First-principles data

DFT-r2SCAN gives KN3O4 (P21/c, no. 14) a principal EFG component Vzz at the K site of -0.78 ×10²¹ V/m², a η of the EFG at K of 0.41, a K quadrupolar coupling constant CQ (absolute value) of 1.13 MHz and a highest K NQR frequency of 0.581 MHz. r²SCAN shifted to the HSE06 gap predicts that lithium copper indium fluoride (Li2CuInF8) (Cmmm, no. 65) has a refractive index na at 589 nm of 1.66, a b-axis refractive index at 589 nm of 1.55 and a c-axis refractive index at 589 nm of 1.62. DFT-r2SCAN predicts that silver chromium titanium sulfide (Ag2Cr2TiS6) (P-31m, no. 162) has a principal EFG component Vzz at the Ag site of -2.73 ×10²¹ V/m², a η of the EFG at Ag of 0.00, a principal EFG component Vzz at the Cr site of -0.055 ×10²¹ V/m², a η of the EFG at Cr of 0.01, a Cr quadrupolar coupling constant CQ (absolute value) of 0.199 MHz and a highest Cr NQR frequency of 0.099 MHz. DFT-r2SCAN gives titanium arsenide (Ti7As4) (C2/m, no. 12) a V/N of 16.2 Å3/atom.